Computed values

We ran DFT-HSE06 on a chalcopyrite ZnSnN2(110) slab (film 6.7 angstroms in thickness) and found that its electron affinity (EA) is 4.50 eV.
We ran DFT-r2SCAN on a Br6 Cs1 Mn1 Y1(11-20) slab in #149 (film 7.0 angstroms in thickness) and found that its electron affinity (EA) is 3.50 eV.
We ran DFT-HSE06 on a 2D form of Pd2 Pt1 Se3 Te3 (remark: doubtful) and found that its electron affinity (EA) is 3.96 eV.
When a (11-20) thin film of As2 Pt1 Y2 (thickness ≈ 8 Å, indices referred to the ordered cell) is calculated with DFT-PBEsol, the electron affinity (EA) is 3.83 eV.
We ran DFT-r2SCAN on a Mg1 O4 S1(100) slab in #82 (film 10.4 angstroms in thickness) and found that its electron affinity (EA) is 3.00 eV.
Experimentally, O3 Sr1 Ti1 (Pm-3m) has an electron affinity of 3.9 eV. We ran DFT-PBEsol on an O3 Sr1 Ti1(10-11) slab in #148 (film 4.4 angstroms in thickness) and found that its electron affinity (EA) is 1.41 eV.
When a Cd4 Pb1 Te5(100) slab in #44 (film 9.2 angstroms in thickness) is calculated with vdW-DF3-opt2, the electron affinity (EA) is 3.92 eV.
We ran r2SCAN+rVV10 on a N2 O1 Ta1 Y1(110) slab in #62 (film 9.2 angstroms in thickness) and found that its electron affinity (EA) is 3.35 eV.
We ran DFT (LDA) on a Ca1 Cl3 Rb1(101) slab in #127 (film 8.7 angstroms in thickness) and found that its electron affinity (EA) is 2.79 eV.
We ran DFT-r2SCAN on a Cd1 Pb3 S4(100) slab in #44 (film 6.1 angstroms in thickness) and found that its electron affinity (EA) is 4.33 eV.
We ran DFT-HSE06 on an As1 Ba1 Tl1(11-20) slab in #156 (film 11.5 angstroms in thickness) and found that its electron affinity (EA) is 2.67 eV.
We ran r2SCAN+D3(BJ)-ATM+SOC on a Ga1 H2 K1(001) slab in #63 (film 18.0 angstroms in thickness) and found that its electron affinity (EA) is 2.69 eV.
Measurements on As1 In1 (F-43m) find an electron affinity of 4.9 eV (300 K). When an As1 In1(001) slab in #136 (film 4.3 angstroms in thickness) is calculated with DFT-HSE06, the electron affinity (EA) is 3.48 eV.
We ran DFT-HSE06 on a Cd1 Mg1 S1 Se1(010) slab in #26 (film 21.5 angstroms in thickness) and found that its electron affinity (EA) is 4.02 eV.
When a sheet of Bi2Sb4S4Te5 in Cm (2 layers) is calculated with vdW-DF-cx, the electron affinity (EA) is 4.80 eV.
We ran DFT-r2SCAN on a 2D form of Mo1 S1 Se3 W1 in #6 (2 monolayers) (remark: doubtful) and found that its electron affinity (EA) is 4.43 eV.